{"formula": "Zn₅Au", "sg": "F-43m, No. 216", "xc": "TPSS", "remark": "doubtful: it includes the strain energy of another functional's geometry", "relative energy E_rel (reference: Cmmm structure) [meV per atom]": 63.76}
{"formula": "Pt5Cu", "sg": "P-62m", "xc": "LDA", "remark": "doubtful: it includes the strain energy of another functional's geometry", "relative energy E_rel (reference: Cmmm structure) [meV per atom]": 91.02}
{"formula": "Hf₄CO", "sg": "I4₁md, No. 109", "xc": "MS-B86bl", "remark": "doubtful: it includes the strain energy of another functional's geometry", "relative energy E_rel (reference: Cmmm structure) [meV per atom]": -3.03}
{"formula": "Ni₅Zn", "sg": "P-62m, No. 189", "xc": "LDA", "remark": "doubtful: it includes the strain energy of another functional's geometry", "relative energy E_rel (reference: Cmmm structure) [meV per atom]": 20.92}